| Formula | System | Functional | Remark | Partial charge of the attacked selenium from Bader analysis [e] | Bader charge of the leaving selenium [e] | Bader effective charge of the Br atom originating from the molecule [e] | Transferred-H Bader charge [e] |
|---|---|---|---|---|---|---|---|
| amorphous GeSe2 | reaction Se-Se + HBr → Se-Br + H-Se of one molecule with one Se-Se bond, at one 2.35 Å bond picked as typical, with the attacked Se bonded to 1 Se and 1 Ge, and the leaving Se to 1 Se and 1 Ge at an angle of 91° to the bond, at the transition state | r²SCAN+rVV10 | a learned potential made the glass | -0.17 | 0.10 | -0.60 | 0.02 |